Simulation summary

MS-B86bl gives W₂V₂CN₃ in Pm an electronic DOS in a window of about ±0.2 eV centered on the Fermi energy of 0.392 states/eV per atom.
DFT (PBEsol) predicts that ZrTiW in Imma has an electronic DOS in a window of about ±0.2 eV centered on the Fermi energy of 1.358 states/eV per atom, an isotropic shear modulus μ (Hill approximation) of 38.32 GPa, an isotropic Young's modulus in the Voigt–Reuss–Hill (VRH) scheme of 106.5 GPa, a direction-averaged Drude plasma frequency of 3.582 eV, a ⟨ρλ⟩ (orientational average) of 10.90 10⁻¹⁶ Ω m² and a Poisson's ratio from the Hill-averaged bulk and shear moduli of 0.389.
HSE06 hybrid DFT predicts that Ca2AgY in P4mm (on the lattice of Ca2MgY) has an electronic DOS in a window of about ±0.2 eV centered on the Fermi energy of 0.993 states/eV per atom and a mean magnitude of the group velocity on the Fermi surface of 2.978 10⁵ m/s.
DFT (PBEsol) predicts that ordered Ba₂Sn₀.₅Si₀.₅Se₄ in Pm (keeping the Ba₄SnSiS₈ lattice) has a calculated lowest direct band-gap energy E_dir of 1.097 eV.